| compound | system | method | remark | result |
|---|---|---|---|---|
| β-Si3N4(0001) surface bearing 6.0 NH2 and 6.0 NH per nm², with adsorbed CF3COOH | coverage 0.67 per nm², reacted: split into C2O2F3 (unbound) and H (on N), 1 O-H bond opened | r2SCAN+rVV10 | - | shortest H(adsorbate)-N(surface) bond length 1.06 angstrom; min. d(H···O), H-bond with surface N-H as the donor 1.60 angstrom |
| atomic H adsorbed on TiN(111), with a full layer of NH in the places of the next N | adsorbate surface density 1.08 × 10¹⁸ m⁻² | r2SCAN+rVV10 | an idealized termination | shortest H(adsorbate)-N(surface) bond length 1.02 angstrom |
| H adatom on clean GaN(10-10) | adsorbate surface density 1.01 × 10¹⁸ m⁻² | r2SCAN+rVV10 | - | shortest H(adsorbate)-N(surface) bond length 1.02 angstrom |